We ran DFT (PBE) on As2 Ba1 Fe1 Hg1 (F222) and found that its largest single-site spin moment (m$_{max}$) is 2.897 Bohr magnetons. We ran DFT (PBE) on Cd1 Mn1 S1 Se1 (P3m1) (spins alternating (10-11) planes) and found that its largest single-site spin moment (m$_{max}$) is 4.184 Bohr magnetons and its energy difference ΔE with respect to the ferromagnetically initialised state is -121.8 meV per Mn atom. We ran DFT-LDA on NiFBr (R3m) and found that its largest single-site spin moment (m$_{max}$) is 1.429 Bohr magnetons. When Hf3ZrCo2 (Fd-3m) is calculated with DFT (PBE), the largest single-site spin moment (m$_{max}$) is 0.000 Bohr magnetons.